Simulation summary

wurtzite GaN, Fe replacing Ga next to interstitial N, net spin 3 μB at charge +1 and 4 μB at charge 0, in a metastable form at charge +1 | HISS + one-dimensional multiphonon theory with HSE06 coupling (remark: may be a broken-symmetry spin state; the carrier changes its orbital on the way; from an extrapolated curve; other routes probably dominate; such values missed their lab check badly, and real capture can be far faster) | electron capture cross section by direct multiphonon emission at 300 K for the defect in charge state +1: 2.8e-23 cm²
Ti in P63/mmc, #194, isolated [2-1-10] wire in vacuum, 0.47 nm in diameter,, 3 atoms per repeat | RPBE on rescaled r2SCAN geometries | Fermi-level DOS per atom: 1.11 states/(eV atom)
the gas-phase ligand exchange Mo(CH2CHCH2)4 + SiH2Cl2 → Mo(CH2CHCH2)3Cl + SiH2ClCH2CHCH2 | transition-state theory with Eckart tunneling on PW6B95-D3(BJ)//ωB97X-D3(BJ) (remark: not checked against measurements; part of the path wasn't followed, so the barrier may be higher) | log₁₀[k∞(100 °C)/(cm³ molec⁻¹ s⁻¹)]: -31.5 | log₁₀[k∞(200 °C)/(cm³ molec⁻¹ s⁻¹)]: -27.9 | log₁₀[k∞(300 °C)/(cm³ molec⁻¹ s⁻¹)]: -25.5 | log₁₀[k∞(400 °C)/(cm³ molec⁻¹ s⁻¹)]: -23.8
amorphous indium zinc oxide with an atomic In:Zn ratio of 1:1, O atom (bonded to 2 In and 1 Zn; 3.61 Å from the defect) at interstitial H (charge +1; as a hydroxyl; nearest metals In at 2.4 Å, Zn at 2.4 Å, In at 2.7 Å, Zn at 2.7 Å and In at 2.7 Å) | r2SCAN (remark: not checked against measurements; a learned potential made the glass; without the cell's charged background, about 0.2 eV higher per unit of positive charge; with the core hole its sign may differ) | ΔEB(O 1s, initial state) with respect to the pristine-film O average: 0.05 eV | initial-state chemical shift of the O 1s XPS binding energy from the same atom's defect-free value: 0.10 eV